Crystal  Symmetry  Functional  net magnetization [μB/atom]
LaAgCdAs2  P3m1  r2SCAN+rVV10  0.0